{"compound": "PtSnO4 (201) surface", "space_group": "P2_12_12", "method": "DFT (r2SCAN)", "surface energy per unit area [J m-2]": 1.89}
{"compound": "CsAlO2", "space_group": "Fd-3m", "method": "r²SCANh", "ε(0)": 11.1}